First-principles data

Co1 V1 Zr1 (space group Imma, no. 74); r2SCAN meta-GGA (remark: doubtful: the cell and its end members may not have kept one structure); ΔH_mix relative to V2Co (I4/mcm) and Zr2Co (I4/mcm) -66.59 meV atom⁻¹